Formula & Symmetry & System & Functional & Remark & Result & expt. \\
\hline
CsMoF3 & Pm-3m & - & CHGNet 0.3.0 (machine-learned potential) & - & average volume per atom 20 Å^3/atom & - \\
RbCl & No. 221 & -1.2% isotropic strain within the (110) plane & GW (G0W0 from PBEsol) & - & calculated bandgap 7.7 eV & unstrained RbCl (NaCl type, Fm-3m): band gap = 8.2 eV \\
orthorhombic MgGeN$_2$ & No. 33 & - & SevenNet-l3i5 (machine-learned potential) & - & average volume per atom 12 Å^3/atom & - \\
HfPtSe2Te2 & P2/m & at 1.5 GPa & r2SCAN & - & average volume per atom 25 Å^3/atom & - \\
Rb5Hg3 & P3m1 & - & PBE & - & electronic DOS in a window of about ±0.2 eV centered on the Fermi energy 0.657 states/eV per atom & - \\
beta-tridymite SiO$_2$ & - & uniaxial strain ∥ [0001]: -0.8% & Vashishta (force field) & - & min. optical phonon freq. at Γ (imag. as negative) -161.1 cm-1 & - \\
Zn$_5$S$_2$Se$_2$Te & No. 44 & - & SevenNet-l3i5 (machine-learned potential) & - & VRH shear modulus G 22.54 GPa; Young's modulus (Voigt–Reuss–Hill average) 59.99 GPa; ν$_{VRH}$ 0.331; polycrystalline P-wave velocity 4.303 km/s; shear sound speed (polycrystalline) 2.164 km/s; θ$_D$ from elastic constants 252.8 K & - \\
CdFeO$_2$ & No. 123 & - & PBEsol & - & total magnetic moment per atom 0.8 Bohr magnetons per atom & - \\
WMoS$_4$ & No. 187 & +1% isotropic strain within the (0001) plane & LDA & without LO-TO splitting & ω$_{max}$(Γ) 468 cm-1 & - \\
PtNi$_5$Si$_3$ & No. 38 & +2.4% isotropic strain within the (001) plane & r2SCAN & doubtful: it relaxed to a cell whose proportions differ from the given one's by over 8% & electronic DOS in a window of about ±0.2 eV centered on the Fermi energy 0.233 states/eV per atom; strain energy per atom 9.477 meV atom⁻¹; mean in-plane stress σ$_∥$ (positive = tensile) 5.358 GPa & - \\
MoN & No. 189 & - & SevenNet-0 (machine-learned potential) & - & formation enthalpy -0.2 eV atom⁻¹ & MoN (phase not stated): formation enthalpy = -17 kcal/mol \\
TiVO$_4$ & No. 65 & -2.4% biaxial (100) strain at constant perpendicular cell length & PBEsol & - & electronic DOS in a window of about ±0.2 eV centered on the Fermi energy 0.431 states/eV per atom; spin polarization P close to the Fermi level 90.95 %; maximum local spin moment 0.700 μB; strain energy per atom 24.94 meV atom⁻¹; mean in-plane stress σ$_∥$ (positive = tensile) -17.43 GPa & - \\
Sb$_2$Te$_3$ & - & 2D slab & PBE & without LO-TO splitting & ω$_{max}$(Γ) 169 cm-1 & - \\
InGa$_3$P$_3$As & No. 8 & - & HSE06@PBE & - & calculated E$_g$^dir 1.462 eV & - \\
La4PdCuO8 & C2/m & - & r2SCAN & - & calculated bandgap 0.0 eV & - \\
GeSiN$_2$ & No. 160 & -2% isotropic strain within the (0001) plane & PBE+D3(BJ) & - & average volume per atom 13 Å^3/atom & - \\